First-principles data

## 4H-SiC (space group P63mc), Cu on Si's site, on the hexagonal site of Si, net spin 1 μB at charge -2 and 0 μB at charge -3
HSE06 hybrid DFT results
remark: such values missed their lab check
emission width at 0 K (hole capture at charge -3): 0.36 eV